First-principles data

| formula | symmetry | system | functional | ionization energy [eV] |
|---|---|---|---|---|
| orthorhombic AsBiCa2Cd(100) slab | #36 | slab thickness = 4.5 Å | GGA-PBEsol | 3.83 |